Calculations on a surface Al atom (bonded to 3 N, and to F of the adsorbate; 0.1 Å below the adsorbate-free surface's top heavy atom) beside intact adsorbed hexafluorobutadiene on pristine AlN(10-10) (coverage 1.08 per nm²) with PBEsol ΔSCF on r2SCAN+rVV10 geometries (remark: its lab check passed, but had no case like this; at best metastable, as a reacted form is lower) yield a core-level Al 2p3/2 binding-energy shift (relative to the substrate's own line) of 0.72 eV. Calculations on a surface Al atom (bonded to 5 O, and to O of the adsorbate; 1.9 Å below the adsorbate-free surface's top heavy atom) beside intact adsorbed Hf(OEt)4 on amorphous Al2O3 with 7.2 OH per nm² (coverage 0.45 per nm²) with r2SCAN ΔSCF on r2SCAN+rVV10 geometries (remark: its lab check passed, but had no case like this; one small patch, and a learned potential made the glass; the surface is metastable, as it has a lower form; a bond of the surface opens) yield a core-level Al 2p3/2 binding-energy shift (relative to the substrate's own line) of 0.18 eV, an initial-state part of the Al 2p3/2 shift (relative to the substrate's own line) of 0.16 eV and a final-state (screening) part of the Al 2p3/2 shift (relative to the substrate's own line) of 0.02 eV. With r2SCAN ΔSCF on r2SCAN+rVV10 geometries, we obtain for an Al atom (in C4H10Al; bonded to 2 C, and to N and Ti of the surface) of the adsorbed product of the step AlEt3 → AlEt2* + Et* on pristine TiN(100) (coverage 0.86 per nm²) (remark: not checked against measurements; the product may have lower forms) a core-level Al 2p3/2 binding-energy shift (relative to Al bonded to 3 C in gaseous AlEt3, after adding the adsorbate-free surface's work function) of -3.74 eV, an initial-state part of the Al 2p3/2 shift (relative to Al bonded to 3 C in gaseous AlEt3, after adding the adsorbate-free surface's work function) of -0.59 eV and a final-state (screening) part of the Al 2p3/2 shift (relative to Al bonded to 3 C in gaseous AlEt3, after adding the adsorbate-free surface's work function) of -3.15 eV. With r2SCAN ΔSCF on r2SCAN+rVV10 geometries, we obtain for an Al atom (bonded to 3 C, and to N of the surface) of intact adsorbed AlMe3 on β-Si3N4(10-10) with 4.5 NH2 and 4.5 NH per nm² (coverage 0.76 per nm²) (remark: not checked against measurements) a core-level Al 2p3/2 binding-energy shift (relative to Al bonded to 3 C in gaseous AlMe3) of -2.81 eV, an initial-state part of the Al 2p3/2 shift (relative to Al bonded to 3 C in gaseous AlMe3) of -1.51 eV and a final-state (screening) part of the Al 2p3/2 shift (relative to Al bonded to 3 C in gaseous AlMe3) of -1.30 eV. With PBEsol ΔSCF on r2SCAN+rVV10 geometries, we obtain for an Al atom (bonded to 3 C, and to 3 W of the surface) of intact adsorbed AlMe3 on clean W(110) (coverage 0.88 per nm²) (remark: not checked against measurements; at best metastable, as a reacted form is lower) a core-level Al 2p3/2 binding-energy shift (relative to Al bonded to 3 C in gaseous AlMe3, after adding the adsorbate-free surface's work function) of -2.23 eV. Calculations on an Al atom (bonded to C, and to 3 Cu of the surface) of intact adsorbed AlMe on clean Cu(111) (coverage 1.14 per nm²) with RPBE ΔSCF on r2SCAN+rVV10 geometries (remark: not checked against measurements) yield a core-level Al 2p3/2 binding-energy shift (relative to Al bonded to C in gaseous AlMe, after adding the adsorbate-free surface's work function) of -3.40 eV.